Calculated properties

When the Ba2AuSi (11-20) surface (R3m) (6.7 Å thick layer) is calculated with HSE06, the density of electronic states g(E) within roughly 0.2 eV on either side of the Fermi level is 0.426 states/eV per atom.